Relaxed structures from a DFT study of Hf on Al's site next to Si on Al's site in AlN (P63mc)

They can include metastable forms, forms that only their symmetry keeps from distorting, and reference structures, such as a clean host or a free molecule. Many lattices were held, and may come from another functional. Learned potentials proposed many of the starting structures, and made any amorphous part.

A supercell with the defect (78 Al, 1 Hf, 80 N and 1 Si atoms, charge -1, net moment 1 μB), relaxed in HSE06:
160
Lattice="-12.4285 0 0 6.2142 -5.3817 9.9579 -1.5536 13.4542 0" pbc="T T T"
Al -9.347 1.715 0.049
Al -12.416 1.758 0.011
Al -10.879 4.467 0.015
Al -12.429 7.168 0.005
Al -9.323 7.17 0.01
Al -4.643 9.879 0.013
Al -1.492 9.925 0.043
Si -12.283 12.474 0
Al -6.196 12.554 0.003
Al -3.066 12.564 0.009
N -7.639 -0.818 1.844
N -10.877 9.707 1.839
N -4.65 -0.898 1.898
N -1.588 -0.903 1.902
N -9.34 1.796 1.949
N -6.2 1.817 1.892
N -3.096 1.788 1.902
N -0.015 1.834 1.905
N -10.879 4.486 1.915
N -7.764 4.478 1.893
N -4.655 4.488 1.882
N -1.567 4.487 1.888
N -9.313 7.153 1.904
N -6.211 7.177 1.894
N -3.108 7.18 1.889
N -0.014 7.152 1.903
N -7.776 9.869 1.898
N -4.664 9.871 1.911
N -1.559 9.884 1.944
Hf -11.091 11.783 2.18
Al -7.746 0.931 2.504
Al -4.657 0.898 2.48
Al -1.536 0.888 2.51
Al -9.316 3.601 2.504
Al -6.206 3.596 2.475
Al -3.107 3.581 2.474
Al -0.019 3.613 2.497
Al -10.876 6.279 2.494
Al -7.761 6.27 2.473
Al -4.656 6.277 2.466
Al -1.565 6.271 2.478
Al -9.316 8.945 2.495
Al -0.017 8.935 2.506
Al -6.219 8.973 2.479
Al -3.115 8.964 2.495
Al -7.751 11.667 2.498
Al -4.68 11.665 2.503
Al -10.928 1.037 2.676
Al -1.695 11.643 2.672
N 1.261 -0.722 2.831
N -6.222 -1.788 4.394
N -3.148 -1.788 4.402
N -7.769 0.912 4.405
N -4.664 0.898 4.387
N -1.551 0.895 4.418
N -9.302 3.629 4.401
N -6.215 3.587 4.377
N -3.104 3.583 4.377
N -0.019 3.623 4.399
N -7.762 6.287 4.373
N -4.659 6.267 4.37
N -1.555 6.282 4.379
N 1.555 6.28 4.394
N -3.133 8.946 4.389
N -9.325 8.961 4.39
N -6.223 8.977 4.377
N -0.012 8.961 4.403
N -9.301 -1.81 4.465
N -0.166 -1.886 4.573
N 1.555 1.093 4.578
Al 1.491 -0.859 4.776
Al -4.66 4.47 4.948
Al -6.21 7.181 4.938
Al -7.791 -0.9 4.988
Al -4.684 -0.895 4.991
Al -6.212 1.794 4.979
Al -3.111 1.791 4.978
Al -9.289 1.852 5.048
Al -7.754 4.504 4.973
Al -1.565 4.498 4.977
Al 1.555 4.486 4.988
Al -9.318 7.177 4.972
Al -3.108 7.168 4.954
Al 0.003 7.171 4.982
Al -1.583 9.816 5.039
Al -7.781 9.872 4.971
Al -4.669 9.87 4.974
Al 1.548 9.88 4.987
Al -1.619 -0.898 5.059
Al -0.033 1.848 5.056
N 1.533 -0.881 6.837
N -4.657 4.458 6.837
N -6.193 7.169 6.824
N -3.086 7.18 6.843
N -6.215 -3.594 6.872
N -3.116 -3.595 6.875
N 0.001 -3.622 6.925
N 3.106 -3.607 6.895
N -7.759 -0.889 6.898
N -4.67 -0.902 6.894
N -1.599 -0.889 6.946
N -6.207 1.791 6.878
N -3.116 1.79 6.88
N -0.036 1.819 6.942
N 3.141 1.826 6.94
N -7.754 4.501 6.872
N -1.555 4.489 6.876
N 1.562 4.484 6.892
N -9.308 7.175 6.873
N 0.014 7.165 6.881
Al 0.003 -1.788 7.425
Al 3.079 -1.781 7.411
Al 1.553 0.898 7.425
Al -7.74 6.296 7.437
Al -4.633 6.26 7.363
Al -6.218 8.947 7.436
Al -6.222 -1.802 7.474
Al -3.131 -1.814 7.505
Al -7.755 0.895 7.486
Al -4.663 0.892 7.475
Al -1.572 0.901 7.505
Al -6.215 3.584 7.45
Al -3.104 3.582 7.455
Al 0 3.606 7.493
Al 3.129 3.615 7.5
Al -1.545 6.281 7.458
Al 1.571 6.28 7.47
Al -3.116 8.967 7.467
Al 0.008 8.958 7.485
Al 3.107 8.969 7.47
N -4.596 6.24 9.225
N -4.671 -4.601 9.339
N 3.104 -1.798 9.345
N -6.226 3.571 9.343
N -3.096 3.575 9.349
N -7.669 6.345 9.337
N -1.533 6.279 9.35
N -1.558 -4.469 9.356
N 1.561 -4.492 9.383
N 4.669 -4.489 9.373
N -6.206 -1.824 9.374
N -3.131 -1.848 9.403
N 0.001 -1.791 9.352
N -4.66 0.885 9.378
N -1.561 0.889 9.396
N 1.563 0.912 9.355
N 4.67 0.889 9.381
N 0.011 3.604 9.388
N 3.147 3.635 9.4
N 1.589 6.286 9.369
Al 0.003 -3.58 9.944
Al -1.561 -0.923 9.947
Al 1.556 -0.891 9.926
Al 4.657 -0.914 9.942
Al 0.006 1.794 9.946
Al 3.119 1.811 9.941
Al -4.676 4.443 9.909
Al -3.078 7.208 9.914
Al 3.114 -3.586 9.953
Al -1.557 4.491 9.955
